Computed values

PBE0 gives Mo on In's site next to a vacancy of In in bixbyite In2O3 [Ia-3] an E_bind (energy released on pairing) for (Mo_In–v_In)⁰ from Mo_In⁺¹ + v_In⁻¹ of 3.64 eV.
r2SCAN gives the (10-1) surface of ScRhO3 [P21/c] (ending in half a plane of O over Sc) a surface energy per unit area of 2.07 J/m2.
HSE06 predicts that a (110)-oriented KNaGeO3 surface [Pna21, No. 33] (outermost layer Na, subsurface KO, from the bulk band edges) has a valence band maximum below the vacuum level of 5.23 eV.
r²SCAN with HSE06 band edges gives a K dopant on a Cs site in CsLiCN2 [P2/c, No. 13] a number of unpaired electrons (q = 0) of 0.00 and a number of unpaired electrons (q = -1) of 1.
HSE06 predicts that a complex of the C self-interstitial and a vanadium dopant on a Si site in 4H-SiC [P63mc, No. 186] has an E_bind (energy released on pairing) for (V_Si–C_i)⁺³ from V_Si⁺¹ + C_i⁺² of 0.94 eV, an E_bind (energy released on pairing) for (V_Si–C_i)⁺² from V_Si⁺¹ + C_i⁺¹ of 1.60 eV, an E_bind (energy released on pairing) for (V_Si–C_i)⁺¹ from V_Si⁰ + C_i⁺¹ of 1.84 eV, an E_bind (energy released on pairing) for (V_Si–C_i)⁰ from V_Si⁰ + C_i⁰ of 2.17 eV and an E_bind (energy released on pairing) for (V_Si–C_i)⁻¹ from V_Si⁻¹ + C_i⁰ of 2.13 eV.
r2SCAN predicts that a (111)-oriented NdFe4Sb12 skutterudite surface (outermost layer NdSb3 (out of NdSb6), subsurface 3 Sb) has a WF of 4.29 eV.
r²SCAN with HSE06 band edges predicts that a Be dopant on a B site in K3B6O10Br [R3m, No. 160] (9b site (0.25, 0.75, 0.34)) (remark: further charges may be stable) has a (-1/0) defect level above the top of the valence band of 1.99 eV and a (-1/0) defect level below the bottom of the conduction band of 4.67 eV.
r²SCAN with HSE06 band edges gives a Mg dopant on a Dy site in DyBi2O4I [P4/mmm, No. 123] (defect formation energy minimized over growth conditions) a defect formation energy ΔH_D,q (q = +1, E_F = E_V) of 2.80 eV, a defect formation energy ΔH_D,q (q = 0, E_F = E_V) of 2.48 eV and a defect formation energy ΔH_D,q (q = -1, E_F = E_V) of 2.50 eV.
r2SCAN gives a (103)-oriented BaRh2GeP surface [I4mm, No. 107] (outermost layer Rh, subsurface Ge) a WF of 3.73 eV.
r²SCAN with HSE06 band edges gives As on In's site in InGa7As8 [F-43m] (in the growth that favours it most) (remark: further charges may be stable) a defect formation energy ΔH_D,q (q = +2, E_F = E_V) of 0.02 eV and a defect formation energy ΔH_D,q (q = +1, E_F = E_V) of 0.45 eV.
r2SCAN gives a (10-14)-oriented Ba3ZnO4 surface [R-3c, No. 167] (outermost layer Ba, subsurface O) a surface energy per unit area of 0.68 J/m2.
r2SCAN gives the (110) surface of Fe6Ge5 [C2/m] (ending in half a plane of FeGe over Ge) a WF of 4.44 eV.